ωB97X-D3(BJ) run on Al(CH3)ClI + HI → AlClI2 + CH4 (gas-phase protonolysis) finished: bond length r(Al–C) (reactant 1, reacting bond) = 1.93 Å, first-reactant Mayer bond order for the Al–C bond that undergoes reaction = 1.13, Al Hirshfeld charge (first reactant) = 0.50 e, H–I interatomic distance for the bond undergoing reaction in the second reactant = 1.61 Å, second-reactant Mayer bond order for the H–I bond that undergoes reaction = 0.99
ωB97M-V/SMD//B3LYP-D4 run on aqueous cleavage of the Ge-O bond in Ge(GeH3)(OH)2-OGeH3 (cluster model of germanium's native oxide) by HCl, 3 further explicit waters, etchant at 1 mol/L, its parts already together, associative path (remark: this method missed its lab check) finished: largest free energy barrier at 25 °C measured from the reactants or any preceding minimum = 17.5 kJ mol⁻¹, per-bond log10 TST rate (rate in s⁻¹) for 1 M preassociated etchant at T = 25 °C = 9.7
HSE06 on r2SCAN geometries run on BN (F-43m), recoiling N atom, bonded to 4 B, 184-atom cell at 0 K, kicked about 3° off [111], 68° from pointing at a bonded neighbour, on a line that passes 0.2 Å from the B atom 4.7 Å ahead, one trajectory after a recoil of 32.6 eV (remark: not checked against measurements) finished: max. PE over trajectory frames (perfect lattice taken as zero) = 25.34 eV
r2SCAN on HSE06 geometries run on zircon-type hafnium silicate, complex formed by interstitial H and substitutional La on the Hf site (H_i–La_Hf), charge -1, spin 1/2, about C1 symmetry, nucleus: O with 1 Si at 1.64 Å and 2 Hf at 2.12 to 2.27 Å, 2.09 Å from the atom with the most spin (remark: this charge is never the stable one; in a test radical the isotropic part was over 25% off the all-electron value) finished: isotropic hyperfine parameter a for ¹⁷O = -31.2 MHz, axial component of the ¹⁷O hyperfine tensor, (A∥ − A_iso)/2 = -10.9 MHz
optB86b-vdW on r2SCAN geometries run on niobium nitride (NbN) (P-6m2, no. 187), substitutional Sb on the Nb site (Sb_Nb), rich limits set by the pure elements or spontaneous vacancies, ignoring other compounds (remark: not checked against measurements) finished: solution energy of Sb under Nb-rich conditions, relative to bulk Sb = 5.46 eV, solution energy of Sb under N-rich conditions, relative to bulk Sb = 2.79 eV
r²SCAN run on amorphous In-Ga-Zn-O (In:Ga:Zn = 1:3:6), Ga atom (bonded to 4 O; 1.99 Å from the defect) at an O vacancy (charge +2; the missing O was bonded to 2 Ga and 1 Zn; nearest metals Ga at 1.6 Å, Ga at 2.0 Å, Zn at 2.4 Å, Ga at 3.3 Å and Zn at 3.3 Å) (remark: such values missed their lab check; a learned potential made the glass; includes a lasting rearrangement of the glass) finished: C_Q (e²qQ/h) of ⁷¹Ga = 18.8 MHz, asymmetry parameter η of the electric field gradient tensor = 0.85
r²SCAN run on ruthenium aluminide (RuAl) (Pm-3m, no. 221), Sb in solid solution, rich limits set by the pure elements or spontaneous vacancies, ignoring other compounds (remark: this method missed its lab check; this route is in doubt) finished: activation energy for Al-vacancy-mediated diffusion at equilibrium under Ru-rich conditions, referenced to the most stable site = 5.68 eV, equilibrium activation energy for diffusion by the Al vacancy mechanism, relative to its most stable site (Al-rich limit) = 8.06 eV
rev-vdW-DF2 run on single lead adatom on the clean (001) face of tetragonal W2N isostructural with β-Mo2N (remark: the surface is metastable, as it has a lower form) finished: shortest distance to an N atom at the transition state of the lowest-barrier hop = 2.62 Å, saddle-point height over the outermost atom of the clean surface, lowest-energy hopping path = 2.17 Å, net Bader charge at the saddle point of the lowest-energy hopping path = 0.16 e, absolute value of the Hirshfeld-projected spin moment on the adatom, easiest-hop TS = 0.00 Bohr magnetons
harmonic transition-state theory on r2SCAN+rVV10//rev-vdW-DF2 run on reaction Rh(CH2CHCHCH2)(Cp)* → Rh(Cp)* + CH2CHCHCH2* on Rh(211) precovered with 1.7 (Cp) per nm², 1.78 nm² cell (remark: the same calculation in rev-vdW-DF2 missed its lab check on clean surfaces' barriers; the layer rearranges into a higher form than its reference, and a lower one may exist; the search may have missed a lower arrangement of the layer; the slab's lower magnetic state isn't used; may be too fast, as any rise to the separated fragments isn't counted) finished: log10 of the forward rate constant in s⁻¹ at 200 °C = 9.2, log10 of the forward rate constant in s⁻¹ at 300 °C = 9.9, log10 of the forward rate constant in s⁻¹ at 400 °C = 10.3, log10 of the reactive sticking probability at 300 °C, assuming no blocking by the layer = 0.0
r2SCAN + transition-state theory run on interstitial H in amorphous In-Sn-Zn oxide (In:Sn:Zn = 4:1:1), 150-atom sample no. 5 (remark: a learned potential made the glass; the activation energy is too high, to judge by measurements on In-Ga-Zn oxides) finished: lg(D / cm² s⁻¹) at 100 °C for q = +1 = -17.8, lg(D / cm² s⁻¹) at 200 °C for q = +1 = -14.3, lg(D / cm² s⁻¹) at 300 °C for q = +1 = -12.1, lg(D / cm² s⁻¹) at 400 °C for q = +1 = -10.5
r²SCAN run on niobium disilicide (NbSi2) (P6222, no. 180), Au in solid solution, rich limits set by the pure elements or spontaneous vacancies, ignoring other compounds (remark: this method missed its lab check; this route is in doubt) finished: equilibrium activation energy for diffusion by the Nb vacancy mechanism, relative to its most stable site (Nb-rich limit) = 11.59 eV, activation energy for Nb-vacancy-mediated diffusion at equilibrium under Si-rich conditions, referenced to the most stable site = 7.58 eV
PBEsol at r2SCAN's lattice run on monoclinic zirconia (P21/c, no. 14), complex formed by an O self-interstitial and substitutional Ge on the Zr site (O_i–Ge_Zr), charge +1, C1 symmetry finished: O–O bond length at the defect = 1.348 Å